First-principles data

Calculations on tetragonal Ag3Cl2F (space group I4/mmm) with DFT-LDA (remark: doubtful: it includes the strain energy of another functional's geometry) yield an energy of mixing from AgF and AgCl in the Fm-3m structure of -5.774 meV/atom.